Simulation summary

Formula, Space group, Case, Functional, Remark, Result
GaFe2Mn(010), "Immm, #71", 8.0 Å film, HSE06, -, magnetic moment per atom 2.4 Bohr magnetons per atom
ordered NaNbSe1.5S0.5, "P3m1, #156", "neutral S self-interstitial, 32-atom cell, from the pure elements", r2SCAN, -, E_f 1.9 eV
PdV, "Pnma, #62", -, MEAM (force field), -, volume per atom 14 A^3/atom
Ag3Co5, "Cmmm, #65", -, vdW-DF-C09, -, D(E) averaged from about 0.4 eV below to about 0.4 eV above EF 1.254 states/eV per atom; spin polarization around the Fermi energy -75.71 %; max. atomic spin moment ms 1.677 μ_B
In9Ir2Sr, "P6/mmm, #191", "neutral Ir vacancy defect, 36-atom cell", r2SCAN, -, D(E) averaged from about 0.4 eV below to about 0.4 eV above EF 0.316 states/eV per atom
SnCdCl6, "R-3, #148", -, r2SCAN, -, formation enthalpy -1.2 eV per atom
CsPSSe2(110), "Immm, #71", 11.4 Å film, r2SCAN, -, specific surface energy 0.1 J/m²
ZrSc2N3(10-10), "P-3m1, #164", 5.5 Å film, optB88-vdW, -, D(E) averaged from about 0.2 eV below to about 0.2 eV above EF 0.251 states/eV per atom
ordered K1.75Rb0.25PdSSe, "P1, #1", -, r2SCAN, -, average distance between K and its 11 nearest neighbours 3.460 Å
Co5Mn(101), "P4/mmm, #123", 7.1 Å film, PBEsol, doubtful, specific surface energy 3.0 J/m²
Sn3TeO4Br2, "Amm2, #38", -, MACE-MPA-0 (machine-learned potential), doubtful: it relaxed to a cell whose proportions differ from the given one's by over 8%, formation enthalpy -1.2 eV per atom
NiAlP, F-43m, "(110) surface, 7.7 Å film", PBEsol+DMFT, -, largest lasting magnetic moment of any d shell in the paramagnetic regime 0.032 μ_B; max. d-shell μ_inst 0.954 μ_B; quasiparticle mass enhancement factor m*/mb 1.090